HSE06+D3(BJ) gives CdI2-type SiS2 a reflectance at 589 nm of 20.97 %, a refractive index at 589 nm of 2.690, an extinction coefficient at 589 nm of 0.000, a refractive index at 193 nm of 3.527 and an extinction coefficient at 193 nm of 1.423.
PBEsol gives Mn2FePb3 (Cmmm, no. 65) a bulk modulus of 90 GPa.